When the gas-phase dissociative electron attachment e⁻ + Au(CNMe) → Au + CNMe⁻ (as loosely held pieces) (CNMe: methyl isocyanide) is calculated with PBE0-D3(BJ)//ωB97X-D3(BJ) (remark: not checked against measurements), the thermochemical reaction threshold ΔE(0 K) is 1.37 eV. When the appearance of H⁺ from gaseous MoO2HCl under electron impact (co-products: MoO2Cl + 2 e⁻) is calculated with B2GP-PLYP-D3(BJ)//ωB97X-D3(BJ) (remark: not checked against measurements), the thermochemical reaction threshold ΔE(0 K) is 16.56 eV.